crystal; space group; theory; remark; mixing energy relative to MgC2 and CaC2 in the P42/mnm structure [meV/atom]
Ca5Mg3C16; Fmmm; DFT-HSE06; doubtful: the cell and its end members may not have kept one structure; 16.35